TiNiSi [F$\bar{4}$3m, No. 216], (110) slab, slab thickness = 9.9 Å; DFT (PBEsol) (remark: doubtful: the gap is so narrow that the bands may be crossed or inverted); theoretical smallest direct gap 0.191 eV
Ti$_{4}$Fe$_{8}$SnC$_{3}$ [Pm$\bar{3}$m, No. 221]; DFT-LDA (remark: doubtful: the cell and its end members may not have kept one structure); energy of mixing from TiFe2Sn and TiFe2C in the Fm-3m structure 140.0 meV/atom
aluminium sulphide [R$\bar{3}$c, No. 167], neutral missing Al atom, supercell size: 30 atoms; DFT (PBEsol); mean outward shift of the defect site's first shell of neighbours 0.007 Å; largest shift of a host atom 0.164 Å
ordered In$_{0.5}$Ga$_{0.5}$S [P$\bar{3}$m1, No. 164], neutral Ga on the In site, +0.75% biaxial (0001) strain, 32-atom supercell, elemental reference states; PBE+D3(BJ) (remark: doubtful); formation energy -0.31 eV